Simulation summary

Calculations on Co_Ni (site 1 of 3) in Ca₂Ni₃P₄ (P4̄m2, no. 115) (substitution level 1/12) with hybrid DFT (HSE06) yield a substitution energy of 0.8 eV.
Calculations on Br substituting for S in PdBiS (P213) (1 in 8) with PET-OMat-S (machine-learned potential) yield a substitution energy of 0.2 eV.
Calculations on O_C in V₄In₂CN (P3̄m1, no. 164) (substitution level 1/4) with SOGGA (remark: doubtful: it includes the strain energy of another functional's geometry) yield a substitution energy of -1.7 eV.
With DFT (r2SCAN), we obtain for Br_Cl in a sheet of Y₂GeCl₂ (substitution level 1/14) a substitution energy of 0.4 eV.
Calculations on Cd_Mg in rocksaline MgMoN₂ (substitution level 1/8) with hybrid DFT (HSE06) yield a substitution energy of 4.3 eV.
Calculations on P_Bi (site 2 of 2) in La₆As₂SbBi₃ (P1̄, no. 2) (substitution level 1/9) with r2SCAN+SOC (remark: doubtful: it includes the strain energy of another functional's geometry) yield a substitution energy of -0.7 eV.
With hybrid DFT (HSE06), we obtain for Y_La in Rb₂AcLaSe₄ (P2/m, no. 10) (substitution level 1/4) (remark: doubtful: it includes the strain energy of another functional's geometry) a substitution energy of 0.4 eV.
With hybrid DFT (HSE06), we obtain for I_Se in Th3P4-type La₃Se₄ (substitution level 1/16) a substitution energy of 2.0 eV.
With DFT (PBEsol), we obtain for V substituting for Zn in Cu2ZnGeTe4 (I-42m) (1 in 5) (remark: doubtful) a substitution energy of 1.3 eV.
Calculations on Bi_Te in Cu₃NiTe₄ (P4̄3m, no. 215) (substitution level 1/16) with PET-OMat-S (machine-learned potential) yield a substitution energy of 0.8 eV.
Calculations on Li_Zn (next to 1 Rh, 9 Ti and 4 Zn) in Ti₃RhZn₂ (P4mm, no. 99) (substitution level 1/8) with DFT (r2SCAN) yield a substitution energy of 1.3 eV.
With r2SCAN+D3(BJ), we obtain for Al_Sn (site 1 of 2) in ZrSnS₃Se (P3m1, no. 156) (substitution level 1/6) a substitution energy of -0.5 eV.
With LAK, we obtain for Ge_Al in LiAlSi₂O₆ (C222, no. 21) (substitution level 1/4) (remark: doubtful: it includes the strain energy of another functional's geometry) a substitution energy of 6.5 eV.
Calculations on Se_O (next to 1 Mg and 3 Sn) in Mg₃Sn₂ZnO₆ (Pm, no. 6) (substitution level 1/24) with HSE06+D3(BJ) (remark: doubtful: it includes the strain energy of another functional's geometry) yield a substitution energy of 3.6 eV.
Calculations on Cl_O in CuRh₂O₄ (I4₁/amd, no. 141) (substitution level 1/16) with DFT-LDA (remark: doubtful: it includes the strain energy of another functional's geometry) yield a substitution energy of 1.5 eV.
Calculations on Mn substituting for Ir (site 1 of 2) in TaIr (Pmma) (1 in 12) with r2SCAN-L (remark: doubtful: it includes the strain energy of another functional's geometry) yield a substitution energy of 1.6 eV.
Calculations on Y_La (next to 12 Al and 4 Ga) in La₂GaAl₇ (P4mm, no. 99) (substitution level 1/8) with DFT (PBEsol) yield a substitution energy of 0.6 eV.
With SCAN+rVV10, we obtain for Br_Te (site 8 of 8) in TiHf₂NbTe₈ (P1, no. 1) (substitution level 1/16) a substitution energy of -0.7 eV.
With hybrid DFT (HSE06), we obtain for Ga_Zn in TiCu₄ZnAl₂ (P4/mmm, no. 123) (substitution level 1/4) a substitution energy of 0.1 eV.
With SevenNet-0 (machine-learned potential), we obtain for O_N (site 2 of 6) in HfZrTi₄N₆ (P3m1, no. 156) (substitution level 1/24) a substitution energy of -1.3 eV.
With PET-OMAD-S (machine-learned potential), we obtain for Sn_In (next to 1 As and 5 Sb) in In₇As₃Sb₄ (C2/m, no. 12) (substitution level 1/21) a substitution energy of -0.1 eV.
With MACE-MPA-0 (machine-learned potential), we obtain for Li substituting for In in InNbO4 (P2/c) (1 in 8) a substitution energy of 1.4 eV.
With rVV10, we obtain for Ge_Ga (site 2 of 2) in InGaSe₂ (Pmm2, no. 25) (substitution level 1/8) a substitution energy of 1.2 eV.
Calculations on Ta_W in TiW₂NbSe₈ (P6̄m2, no. 187) (substitution level 1/8) with rVV10 yield a substitution energy of -0.8 eV.
With r2SCAN+SOC, we obtain for Sb_Si (next to 1 Ge and 3 Si) in Si₂GeSn (P2/m, no. 10) (substitution level 1/16) (remark: doubtful) a substitution energy of 0.4 eV.
With SOGGA, we obtain for Cu_Mn in ScMnPd₆ (P4/mmm, no. 123) (substitution level 1/4) (remark: doubtful: it includes the strain energy of another functional's geometry) a substitution energy of 0.6 eV.
Calculations on P_Sn in GeSi₅C₅Sn (Pm, no. 6) (substitution level 1/4) with SG4 (remark: doubtful: it includes the strain energy of another functional's geometry) yield a substitution energy of -1.0 eV.
With vdW-DF-cx, we obtain for Au_Ir (site 1 of 2) in Ti₆Ir₇Al₁₆ (Fm3̄m, no. 225) (substitution level 1/7) (remark: doubtful: it includes the strain energy of another functional's geometry) a substitution energy of 0.8 eV.
Calculations on Nb_Ti in TiIr₄Zn₂Ga (P4/mmm, no. 123) (substitution level 1/4) with MACE-MPA-0 (machine-learned potential) yield a substitution energy of 1.0 eV.
Calculations on Zn substituting for Al in Cu2AlBS4 (I-4) (1 in 4) with SevenNet-l3i5 (machine-learned potential) yield a substitution energy of 1.1 eV.
Calculations on Cl_Te in MgHgTe₂ (I4̄2d, no. 122) (substitution level 1/20) with DFT (PBEsol) (remark: doubtful) yield a substitution energy of -0.6 eV.
Calculations on Si_Sn in A15 Ta₃Sn (substitution level 1/8) with r2SCAN+SOC yield a substitution energy of -0.8 eV.